First-principles data

PBEsol against the same mixture relaxed again gives Y3Ni4Zn2 (Amm2) (compare: mixture) a PBEsol decomposition energy ΔE_decomp (compound minus competing-phase mixture) of 49 meV per atom.
PBEsol against the same mixture relaxed again predicts that S₂Sc₃Se (Immm, no. 71) (compare: mixture) has a PBEsol decomposition energy ΔE_decomp (compound minus competing-phase mixture) of 60 meV per atom.
PBEsol against the same mixture relaxed again predicts that half-Heusler RuSbV (F4̄3m, no. 216) (compare: mixture) has a PBEsol decomposition energy ΔE_decomp (compound minus competing-phase mixture) of 81 meV per atom.
PBEsol against the same mixture relaxed again predicts that Ni3InGe2 (P6/mmm) (compare: mixture) has a PBEsol decomposition energy ΔE_decomp (compound minus competing-phase mixture) of -6 meV per atom.
PBEsol against the same mixture relaxed again predicts that TmZnSn2 (P4/nmm) (compare: mixture) has a PBEsol decomposition energy ΔE_decomp (compound minus competing-phase mixture) of -29 meV per atom.